Simulation summary

## Sr2Ge2Si (P21/m)
DFT-r2SCAN results
formation energy: -0.6 eV/atom

## Ba2Ru (P-3m1)
optB86b-vdW results
formation energy: 0.5 eV/atom

## HfGe4Bi5 (Pca2_1)
r2SCAN+rVV10 results
formation energy: -0.1 eV/atom

## Ti2GaSi (Pmc21)
DFT-r2SCAN results
formation energy: -0.6 eV/atom

## AmFe2 (Fd-3m)
DFT-r2SCAN results
formation energy: 0.1 eV/atom

## Zr2S5 (C2/m)
r2SCAN+rVV10 results
formation energy: -1.6 eV/atom

## GaO (Pbca)
DFT-r2SCAN results
formation energy: -1.8 eV/atom

## Mg3B7O13Cl (F-43c)
DFT-r2SCAN results
formation energy: -2.7 eV/atom